DFT (r2SCAN) run on HfTiMn2 (space group P4/mmm, tetragonal) finished: optical dielectric constant (real part, 633 nm) = 1.9, imaginary part of the dielectric constant at a wavelength of 633 nm = 8.5
DFT (r2SCAN) run on La2ScPt3Ga4 (space group P-4m2) finished: number of 5d electrons per lanthanum atom in filled states = 2.1, occupied La 5d band centre relative to E_F = -2.43 eV, number of 4f electrons per lanthanum atom in filled states = 0.2, occupied La 4f band centre relative to E_F = -1.78 eV, number of 3d electrons per scandium atom in filled states = 1.7, occupied Sc 3d band centre relative to E_F = -1.72 eV
r2SCAN+rVV10 run on U3Bi4 (space group I-43d, cubic) finished: number of 6d electrons per uranium atom in filled states = 2.5, number of 5f electrons per uranium atom in filled states = 3.0, occupied U 5f band centre relative to E_F = -0.64 eV, number of 6s electrons per bismuth atom in filled states = 1.6, occupied Bi 6s band centre relative to E_F = -10.68 eV, number of 6p electrons per bismuth atom in filled states = 3.3
r2SCAN+rVV10 run on BaAsF (space group C2/m, monoclinic) finished: reflection dip wavelength λ_dip = 390 nm, minimum reflectance of the dip = 27 %